InGaZnO4 in the amorphous phase, O atom (bonded to 1 In, 1 Ga and 1 Zn; 2.82 Å from the defect) at interstitial H (charge -1; as a hydroxyl; nearest metals Zn at 2.4 Å, Ga at 2.5 Å, Ga at 2.5 Å, In at 2.7 Å and Zn at 3.2 Å)
functional: HSE06 on r2SCAN geometries
remark: such values missed their lab check; a learned potential made the glass; metals trap two of the electrons, and in HSE06 such forms are almost never as stable as charge +1; includes a lasting rearrangement of the glass
NQCC C_Q for ¹⁷O: 5.33 MHz